Compound; Functional; Remark; Solute segregation energy from the preferred site in bulk tungsten (negative for binding) [eV]
O diffusion along the Σ19 (116)[1-10] symmetric tilt grain boundary in bcc W; DFT-r2SCAN; this method missed its lab check; -3.62